{"formula": "InAlPAs", "sg": "R3m", "case": "neutral As-on-In antisite, 28-atom cell, from the pure elements", "xc": "MACE-MPA-0 (machine-learned potential)", "ΔEf [eV]": 1.58}
{"formula": "monoclinic TaNb3P4", "sg": "No. 5", "case": "neutral antisite phosphorus on the tantalum sublattice, 32-atom supercell, elemental reference states", "xc": "LDA", "remark": "doubtful: it includes the strain energy of another functional's geometry", "ΔEf [eV]": 4.17}
{"formula": "triclinic In5Ga3Se5S3", "sg": "No. 1", "case": "neutral gallium vacancy defect (site 1 of 3), 32-atom supercell, elemental reference states", "xc": "PET-OMat-S+D3(BJ) (machine-learned potential)", "ΔEf [eV]": 2.32}
{"formula": "sinoite (Si2N2O)", "case": "neutral interstitial silicon, 30-atom supercell, elemental reference states", "xc": "PBEsol", "ΔEf [eV]": 5.08}
{"formula": "trigonal PtSTe", "sg": "No. 164", "case": "neutral antisite sulfur on the platinum sublattice (next to 6 S), 24-atom supercell, elemental reference states", "xc": "r2SCAN", "remark": "doubtful: it includes the strain energy of another functional's geometry", "ΔEf [eV]": 2.22}
{"formula": "rutile SnO2", "sg": "P42/mnm", "case": "neutral F interstitial, 24-atom cell, Sn-rich", "xc": "PBE+D3", "remark": "doubtful: it includes the strain energy of another functional's geometry", "ΔEf [eV]": 1.28}
{"formula": "monoclinic InGaAlP3", "sg": "No. 8", "case": "neutral antisite aluminum on the phosphorus sublattice (next to 2 Al, 1 Ga and 1 In), 36-atom supercell, elemental reference states", "xc": "PBE", "ΔEf [eV]": 3.52}
{"formula": "SnGeSi14", "sg": "P-42m", "case": "neutral Sn interstitial, 32-atom cell, from the pure elements", "xc": "SevenNet-0 (machine-learned potential)", "ΔEf [eV]": 2.81}
{"formula": "hexagonal EuCoPdAl9", "sg": "No. 187", "case": "neutral antisite cobalt on the aluminum sublattice (10-fold site), 24-atom supercell, elemental reference states", "xc": "PET-OMat-S (machine-learned potential)", "ΔEf [eV]": 0.31}
{"formula": "trigonal WMo3SSe7", "sg": "No. 156", "case": "neutral copper interstitial, 36-atom supercell, elemental reference states", "xc": "rev-vdW-DF2", "ΔEf [eV]": 1.45}
{"formula": "orthorhombic NiSi", "sg": "No. 59", "case": "neutral oxygen interstitial, 32-atom supercell, Si-rich conditions", "xc": "r2SCAN", "ΔEf [eV]": 0.62}
{"formula": "trigonal ZrRuP", "sg": "No. 157", "case": "neutral antisite ruthenium on the phosphorus sublattice (next to 6 Ru and 3 Zr), 27-atom supercell, elemental reference states", "xc": "MACE-MPA-0 (machine-learned potential)", "ΔEf [eV]": 2.73}
{"formula": "trigonal Ga3AlAs4", "sg": "No. 156", "case": "neutral gallium vacancy defect (site 3 of 3), 32-atom supercell, elemental reference states", "xc": "PBEsol", "remark": "doubtful", "ΔEf [eV]": 3.17}
{"formula": "rhombohedral SnSi4C5", "sg": "No. 160", "case": "neutral antisite carbon on the silicon sublattice (site 2 of 4), 30-atom supercell, elemental reference states", "xc": "r2SCAN", "remark": "doubtful: it includes the strain energy of another functional's geometry", "ΔEf [eV]": 4.49}
{"formula": "trigonal InGa3Se2S2", "sg": "No. 156", "case": "neutral sulfur vacancy defect (next to 3 In), 32-atom supercell, elemental reference states", "xc": "LDA", "remark": "doubtful: it includes the strain energy of another functional's geometry", "ΔEf [eV]": 2.37}
{"formula": "Zn2SSe", "sg": "P3m1", "case": "neutral S vacancy (site 1 of 2), 32-atom cell, from the pure elements", "xc": "MACE-MPA-0+D3(BJ) (machine-learned potential)", "ΔEf [eV]": 4.03}
{"formula": "hexagonal Sc2AgTiN4", "sg": "No. 187", "case": "neutral titanium vacancy defect, 32-atom supercell, elemental reference states", "xc": "PET-OMAD-S (machine-learned potential)", "ΔEf [eV]": 7.44}
{"formula": "hexagonal WTiS2Te2", "sg": "No. 187", "case": "neutral antisite titanium on the tellurium sublattice, 24-atom supercell, elemental reference states", "xc": "vdW-DF2", "remark": "doubtful: it includes the strain energy of another functional's geometry", "ΔEf [eV]": -0.28}
{"formula": "trigonal GaAlN2", "sg": "No. 156", "case": "neutral nitrogen vacancy defect (site 6 of 6), 48-atom supercell, elemental reference states", "xc": "MACE-MPA-0 (machine-learned potential)", "ΔEf [eV]": 5.48}
{"formula": "tetragonal SnPb2Ge3", "sg": "No. 119", "case": "neutral lead vacancy defect, 30-atom supercell, elemental reference states", "xc": "MACE-MPA-0 (machine-learned potential)", "ΔEf [eV]": 0.96}
{"formula": "monoclinic In3Sb2As", "sg": "No. 4", "case": "neutral arsenic vacancy defect, 24-atom supercell, elemental reference states", "xc": "PBEsol", "remark": "doubtful: it includes the strain energy of another functional's geometry", "ΔEf [eV]": 2.42}
{"formula": "C49-TiSi2", "case": "neutral titanium vacancy defect, 30-atom supercell, Si-rich conditions", "xc": "PET-OMAD-S (machine-learned potential)", "ΔEf [eV]": 0.94}
{"formula": "YScAlN3", "sg": "P3m1", "case": "neutral Sc vacancy, 24-atom cell, from the pure elements", "xc": "PBE", "ΔEf [eV]": 9.19}
{"formula": "Sb2STe2", "case": "neutral antimony vacancy defect (6-fold site) in a sheet, 35-atom supercell, elemental reference states", "xc": "SevenNet-l3i5 (machine-learned potential)", "ΔEf [eV]": 0.60}
{"formula": "trigonal Pt2Pd", "sg": "No. 164", "case": "neutral antisite platinum on the palladium sublattice, 27-atom supercell, Pd-rich conditions", "xc": "MACE-MPA-0 (machine-learned potential)", "ΔEf [eV]": 0.06}
{"formula": "tetragonal Sr2HfRuO6", "sg": "No. 87", "case": "neutral strontium vacancy defect, 30-atom supercell, elemental reference states", "xc": "MS2", "remark": "doubtful: it includes the strain energy of another functional's geometry", "ΔEf [eV]": 5.94}
{"formula": "monoclinic Sn2Si3Ge5", "sg": "No. 8", "case": "neutral silicon vacancy defect (site 2 of 3), 30-atom supercell, elemental reference states", "xc": "LDA", "remark": "doubtful: it includes the strain energy of another functional's geometry", "ΔEf [eV]": 1.57}
{"formula": "cubic Si4GeC3", "sg": "No. 215", "case": "neutral carbon vacancy defect, 32-atom supercell, elemental reference states", "xc": "PBE", "remark": "doubtful", "ΔEf [eV]": -0.84}
{"formula": "hexagonal ScCd3", "sg": "No. 194", "case": "neutral antisite cadmium on the scandium sublattice, 24-atom supercell, Cd-rich conditions", "xc": "PET-OMAD-S (machine-learned potential)", "ΔEf [eV]": 0.34}
{"formula": "cubic Ge5SiN8", "sg": "No. 216", "case": "neutral oxygen interstitial, 28-atom supercell, elemental reference states", "xc": "MACE-MPA-0+D3(BJ) (machine-learned potential)", "ΔEf [eV]": 1.81}
{"formula": "pyrite CoS2", "case": "neutral nitrogen interstitial, 24-atom supercell, Co-rich conditions", "xc": "PET-OMat-S (machine-learned potential)", "ΔEf [eV]": 3.15}
{"formula": "triclinic Al4P2AsSb", "sg": "No. 1", "case": "neutral phosphorus vacancy defect (site 2 of 2), 32-atom supercell, elemental reference states", "xc": "MACE-MPA-0 (machine-learned potential)", "ΔEf [eV]": 3.39}